First-principles data

According to r2SCAN+rVV10, Pr2Ni2Br [P63/mmc] (remark: 4f moments left out; the magnetic order is undecided) has a net magnetic moment μ of 0.10 Bohr magnetons per atom.